Computed values

- La6Al2O (#225): HSE06 hybrid DFT (remark: doubtful: it includes the strain energy of another functional's geometry) ΔEf -0.8 eV/atom
- URuSn5 (#123): r2SCAN meta-GGA density of electronic states g(E) within roughly 0.2 eV on either side of the Fermi level 0.666 states/eV per atom, spin polarisation near the Fermi level 43.80 %, maximum local spin moment 2.485 μB